Simulation summary

Cr2 Ta1 W1 (P4/mmm, no. 123), neutral tantalum vacancy, 32 atoms per supercell by hybrid DFT (HSE06) => mean density of states in a window of roughly ±0.4 eV centred on E_F 0.514 states/eV per atom